Computed values

At the PBEsol ΔSCF on r2SCAN+rVV10 geometries level, a surface Cu atom (bonded to 9 Cu, and to Ge of the adsorbate; level with the adsorbate-free surface's top heavy atom) beside reacted GeF4 (split into F3Ge (on Cu) and F (on Cu)) on clean (111) surface of copper (surface coverage 1.14 nm⁻²) (remark: its lab check passed, but had no case like this; other products may be lower) shows a core-level Cu 2p3/2 binding energy (from the Fermi level, calibrated to one measured line) of 933.09 eV and a core-level Cu 2p3/2 binding-energy shift (relative to the substrate's own line) of 0.28 eV.